RPBE//rev-vdW-DF2 run on reaction Ru(Me-amd)2(CO)2* → Ru(Me-amd)(CO)2* + Me-amd* on Ru(10-15), Me-amd: N,N'-dimethylacetamidinate (remark: this method puts whole depositions too far uphill) finished: ΔE of reaction with adsorbates at infinite separation = -2.07 eV